DFT results

Calculations on tetragonal ScSiTi (P4/nmm) with PBEsol yield a N(E) within ~0.2 eV of E<sub>F</sub> of 0.888 states/eV per atom, a G<sub>VRH</sub> of 53.84 GPa, a modulus of elasticity (Hill average) of 138.6 GPa, an elastic modulus C<sub>11</sub> of 145.8 GPa, an elastic modulus C<sub>12</sub> of 104.7 GPa and an elastic modulus C<sub>13</sub> of 63.01 GPa.

Calculations on tetragonal AgAuZr<sub>4</sub> (P4/mmm) with r2SCAN yield a N(E) within ~0.4 eV of E<sub>F</sub> of 0.644 states/eV per atom.

With r2SCAN+D3(BJ), we obtain for monoclinic Bi<sub>2</sub>SSb<sub>4</sub>Te<sub>8</sub> (Cm) a calculated band gap of 0.33 eV.

Calculations on an O dopant on a P site (OP) (6-fold site) in hexagonal Fe<sub>6</sub>MgP<sub>4</sub> (P-6m2) (substituted fraction x = 1/12) with TM (remark: doubtful: it includes the strain energy of another functional's geometry) yield a substitution energy of 1.40 eV.

With r2SCAN, we obtain for Au substituting for Pb (site 3 of 3) in Pb3Hf2SnO9 (P3m1) (1 in 9) a calculated widest gap in the density of states around E<sub>F</sub> of 2.103 eV and a calculated highest occupied to lowest unoccupied eigenvalue gap of 1.045 eV.

Calculations on Sn2Ge5C (Pm) with N12 yield an E<sub>f</sub> of 0.36 eV per atom.

With HSE06, we obtain for the (11-20) face of hexagonal AuC<sub>2</sub>Li (P-6m2) (d<sub>slab</sub> = 5.6 Å) a calculated band gap of 2.54 eV.

Calculations on the (10-10) surface of Co4ZnGa3 (R-3m) (3.5 Å film) with r2SCAN yield a N(E) within ~0.2 eV of E<sub>F</sub> of 0.514 states/eV per atom, a spin polarization near the Fermi level of -5.04 % and a maximum local spin moment of 1.971 Bohr magnetons.

With optB86b-vdW, we obtain for a neutral Ru-on-Al antisite defect (RuAl) in tetragonal Al<sub>2</sub>Ru<sub>3</sub>Ti (P4/mmm) (supercell of 24 atoms) a N(E) within ~0.4 eV of E<sub>F</sub> of 0.625 states/eV per atom.

With LDA, we obtain for the (110) face of tetragonal Co<sub>3</sub>Zn (P4/mmm) (d<sub>slab</sub> = 8.9 Å) a work function φ of 4.95 eV.

With PBEsol, we obtain for monoclinic Al<sub>2</sub>As<sub>5</sub>Ga<sub>3</sub>InP (Cm) an E<sub>f</sub> of -0.34 eV per atom.

With revTPSS, we obtain for the (010) face of monoclinic PdSrTe<sub>3</sub>Zr (P2<sub>1</sub>/m) (d<sub>slab</sub> = 8.2 Å) an electron affinity χ of 3.77 eV.

With PBEsol, we obtain for a neutral Ba vacancy (VBa) (site 3 of 3) in trigonal Ba<sub>3</sub>MgNbO<sub>9</sub>Ta (P3m1) (supercell of 30 atoms) (remark: doubtful: the moment doesn't fit the electron count, so bands are partly filled on this k-mesh) a net spin magnetisation per cell of 0.865 Bohr magnetons and a maximum local spin moment of 0.269 Bohr magnetons.

Calculations on a neutral S vacancy (VS) (site 2 of 5) in trigonal NbS<sub>5</sub>Se<sub>3</sub>W<sub>3</sub> (P3m1) (supercell of 36 atoms) with SCAN yield a N(E) within ~0.4 eV of E<sub>F</sub> of 0.221 states/eV per atom.

With MACE-MPA-0 (machine-learned potential), we obtain for tetragonal La<sub>4</sub>OSn<sub>2</sub> (I4/mmm) (remark: without LO-TO splitting) a maximum zone-center phonon frequency (no LO-TO splitting) of 283 1/cm.

Calculations on the (10-10) face of hexagonal Au<sub>3</sub>Ca<sub>2</sub>Zn<sub>6</sub> (P-62m) (d<sub>slab</sub> = 19.8 Å) with PBEsol (remark: doubtful) yield a N(E) within ~0.2 eV of E<sub>F</sub> of 0.389 states/eV per atom.